Simulation summary

Within HSE06-D3(BJ)//r²SCAN+rVV10 with a ωB97M-V cluster correction, the etch step (*O)3SiCl + HCl(g) + H2O(g) → (*O)2SiCl2 + *OH + H2O(g) (HCl breaking the Si-O back bond, with H2O as the proton's relay) on chlorine-covered α-cristobalite SiO2(101) at 4.9 Cl atoms/nm² (simulation cell of 1.63 nm²) (remark: r2SCAN+rVV10 missed its lab check on barriers) is found to have a barrier height ΔE‡ above the adsorbed pre-reaction complex of 1.58 eV, a ΔE‡ measured from the separated reactants of 0.99 eV and an Ea,rev (from adsorbed products) of 0.09 eV.